Simulation summary

- rutile TiO2 with 2 Al for Ti and 1 O vacancy in 8 formula units, lowest arrangement found, (110) film strained 50% of the way to the lattice of RuO2, space group Cm, the ideal rutile cell's axes a ≤ b, single domain at 0 K and fixed strain: PBEsol (remark: the same calculation in r2SCAN+rVV10 missed its lab check; the cell is polar, so this may be a frozen ferroelectric's response; undoped rutile TiO2 comes out much too soft) min. principal dielectric constant (static) 28.3, intermediate principal static dielectric constant 31.4, maximum static dielectric eigenvalue ε_max 98.9
- methylated amorphous SiO2 (a model of SiOCH), with 2.8 Si-CH3 and 1.4 OH per nm², carrying the product of O-H* + RuCp2 → O-Ru(C5H5)* + CpH, H2 adsorbed, 1.45 nm² cell: HSE06-D3(BJ)//r2SCAN+rVV10 (remark: not checked against measurements; one patch of a glass that a learned potential made; the slab may have a lower form) molecular E_ads, negative for exothermic adsorption -0.51 eV
- baddeleyite-type HfO2, Tc dopant on a Hf site, total spin moment of 1 μB in the -2 charge state and 0 μB in the -3 charge state: r2SCAN (remark: one charge is never the lowest (negative U); a lower electronic state was found; the carrier changes its orbital on the way; one vibration describes it poorly; the host also self-traps holes; such barriers missed their lab check, and real ones can be far lower) Marcus barrier height for hole trapping at the defect with charge -3 1.98 eV
- amorphous Si3N4 with 4.3 NH2 and 4.3 NH per nm², reaction N-H* + Si(nPr)(OMe)3 → N-Si(nPr)(OMe)2* + MeOH (Si(nPr)(OMe)3 = trimethoxy(propyl)silane), 1.16 nm² cell, gas at 10 Pa: transition-state theory on r2SCAN+rVV10 (remark: this method missed its lab check on sticking probabilities; its edge-sharing tetrahedra may be unusually reactive; one patch of a glass that a learned potential made; the slab has a lower form) Arrhenius activation energy of the reaction from the adsorbed state at 250 °C 1.30 eV, log10 of the pre-exponential factor for the reaction from the adsorbed state in s⁻¹ at 250 °C 10.9, log10(k/s⁻¹) from the adsorbed state at 250 °C -1.6, log10(k_−1/s⁻¹) for the reverse step at 250 °C 0.0, log10 of the reactive sticking probability at 250 °C -13.5
- polar orthorhombic (Pca21) ZrO2 with La on 6.25% of the cation sites and Ta on 6.25% of the cation sites, (001) film at 0% biaxial strain, one quasi-random Zr28La2Ta2O64 cell: r2SCAN (remark: not checked against measurements) computed bandgap energy (counting any defect levels) 4.12 eV
- surface step NH3* + O* → NH2* + OH* on the N/Ti-terminated (100) face of TiN: optB88-vdW//rev-vdW-DF2 (remark: not checked against measurements) ΔE_rxn (species adsorbed separately) 0.22 eV
- brookite cell of 16 TiO2 units with hafnium on 1 of its titanium sites, P1, zero stress: HSE06 on r2SCAN+rVV10 geometries (remark: not checked against measurements; the brookite cell's phonons weren't tested) computed bandgap energy 3.94 eV
- antipolar orthorhombic (Pbca) Hf0.5Zr0.5O2 with Lu on 12.5% of the cation sites and Nb on 12.5% of the cation sites, stress-free, one quasi-random Hf12Zr12Lu4Nb4O64 cell: HSE06 on r2SCAN+rVV10 geometries (remark: not checked against measurements) top of the occupied states relative to that of the polar Pca2_1 phase, anion-aligned -0.07 eV, CBM relative to the polar Pca21 phase's CBM, anion-aligned -0.12 eV
- tetragonal P42/nmc phase of ZrO2 with Ga (6.25% of cation sites) and Sc (6.25% of cation sites), charge-balanced by vacancies on 3.12% of the O sublattice, zero stress, one Zr28Ga2Sc2O62 special quasirandom structure (SQS): LDA (remark: not checked against measurements) min(a_pc, b_pc, c_pc) 5.033 angstrom, intermediate pseudocubic lattice parameter 5.034 angstrom, largest pseudocubic lattice parameter 5.040 angstrom
- gaseous HfO, name: hafnium monoxide: ωB97M-V//ωB97X-D3(BJ) proportion of Hf 5d character in the extra electron's orbital in the optimised anion structure 96 %, excess-electron orbital RMS radius (optimised anion) 1.6 angstrom
- COOH* → CO2* + H* on Mo(110): r2SCAN+rVV10//rev-vdW-DF2 (remark: not checked against measurements) ΔE_rxn (species adsorbed separately) -0.87 eV
- reaction Ru(CH3C(CH2)C(CH2)CH2)* → Ru* + CH3C(CH2)C(CH2)CH2* on Ru/Si-terminated CsCl-type RuSi(110): rev-vdW-DF2 (remark: this method puts whole depositions too far uphill) ΔE_rxn (species adsorbed separately) 1.33 eV
- the reaction Ir(CH2CHCH2)(CO)3* → Ir(CH2CHCH2)(CO)2* + CO* on Ir(111): harmonic transition-state theory on rev-vdW-DF2 (remark: this method missed its lab check on barriers; it probably has a faster way to split) log10 of the reverse rate coefficient in s⁻¹ per surface site at 300 °C, for unit coverages of the reacting species 5.0, log10 of the reactive sticking coefficient at 300 °C 0.0
- surface reaction SiH2OC(CH3)(CHC(CH3)(O))_ads → acac_ads + SiH2_ads on Cu(111), acac: acetylacetonate: r2SCAN+rVV10//rev-vdW-DF2 (remark: the same calculation in rev-vdW-DF2 missed its lab check) E_a from the adsorbed reactant 0.68 eV
- TiO2 in the rutile structure with Al on 2 of the Ti sites and 1 O site left vacant in 16 formula units, P1 configuration, lowest in energy of those found, (101) film with biaxial strain η = +1%, ideal rutile setting, single domain at T = 0 K and constant strain: PBEsol (remark: the same calculation in r2SCAN+rVV10 missed its lab check; the rutile cell can't hold a distortion that may lower it; for one orientation of the dopants; seems to include a switch that may be irreversible; the cell is polar, so this may be a frozen ferroelectric's response; r2SCAN+rVV10 missed a lab check of how strain shifts anatase's soft mode; undoped rutile TiO2 comes out much too soft) field-induced polarization perpendicular to the film at 1 MV/cm, for the softer field polarity 33.58 μC/cm², energy stored per unit volume at a through-thickness field of 1 MV/cm of the softer polarity 4.40 J/cm³
- a-Al2O3 (7.2 OH/nm²), reaction Ti(NMe2)4 → TiC8H24N4(H)* (in which the surface's O-H bond parts, with what it took from the surface in brackets; Ti(NMe2)4 = tetrakis(dimethylamido)titanium), in-plane cell area 1.11 nm², pressure of the gas 10 Pa: transition-state theory on optB88-vdW//r2SCAN+rVV10 (remark: r2SCAN+rVV10 missed its lab check on sticking probabilities; no saddle was found; one patch of a glass that a learned potential made; the product can fall back, so it assumes a further step that takes 1 s; the slab has a lower form) log10 of the net rate per site in s⁻¹ at 150 °C, for this reaction in the absence of competing ones 4.2, log10 of the net rate per site in s⁻¹ at 250 °C, for this reaction in the absence of competing ones 2.0, log10 of the net rate per site in s⁻¹ at 350 °C, for this reaction in the absence of competing ones -1.2, log10 of the net rate per site in s⁻¹ at 450 °C, for this reaction in the absence of competing ones -3.6